DFT results

Within r2SCAN, cubic ruthenium metal (Ru) (Fm-3m) (pure shear stress on the (110) plane in the [1-10] direction) (remark: past the first instability in r2SCAN) is found to have a volumetric strain at a shear strain of 29.8% of 2.8 % and a volumetric strain at a shear strain of 31.5% of 3.0 %.